the transition state of the gas-phase ligand exchange Ru(Me-amd)2(CO)2 + AlCl3 → Ru(Me-amd)Cl(CO)2 + Al(Me-amd)Cl2, singlet path, step 1 of 2; Me-amd: N,N'-dimethylacetamidinate by ωB97X-D3(BJ) -> Ru-N distance (bond that the reaction breaks) 2.09 Å, Ru-N Mayer bond order (bond that the reaction breaks) 0.59, Al-Cl distance (bond that the reaction breaks) 2.15 Å, Al-Cl Mayer bond order (bond that the reaction breaks) 0.97, Ru-Cl distance (bond that the reaction forms) 3.13 Å, Ru-Cl Mayer bond order (bond that the reaction forms) 0.16